Computed values

LDA run on FeGaO3 (No. 148), -4.5% uniaxial strain parallel to [1-100] finished: theoretical E_gap = 0.66 eV; vs lab value: unstrained FeGaO3 (Pna21): band gap = 2.7 eV (approximate value, photocatalyst sample)
PBE0 run on Sn2BiTaO6 (Pmm2) finished: theoretical E_gap = 3.11 eV
PBE run on NbTaLi2O6 (No. 148) finished: theoretical E_gap = 2.81 eV
GW (G0W0 from PBE) run on 3C-SiC (F-43m), -0.5% biaxial strain in the (111) plane finished: theoretical E_gap = 2.11 eV; vs lab value: unstrained SiC (3C, F-43m): band gap = 2.3 eV (indirect)